When LaYO3 [C2/m, #12] is calculated with r2SCAN+rVV10 (remark: doubtful: the cell and its end members may not have kept one structure), the enthalpy of mixing ΔH_mix from the P-3m1 end members La2O3 and Y2O3 is 29.19 meV atom⁻¹.
We ran HSE06 on La3YO6 [Cm] and found that its enthalpy of mixing ΔH_mix from the P-3m1 end members La2O3 and Y2O3 is 20.06 meV atom⁻¹.